DFT-r2SCAN predicts that a (110) slab of cubic CaS in F-43m has an IP of 5.23 eV. r2SCAN+rVV10 gives a (130) slab of orthorhombic Na₅BaI₇ in Cmcm an IP of 5.94 eV. DFT-r2SCAN predicts that a (100) slab of monoclinic MgSeO₃ in C2/c has an IP of 6.26 eV. r2SCAN+rVV10 gives the (102) surface of ZnBe3Te4 in I-42m an IP of 5.50 eV.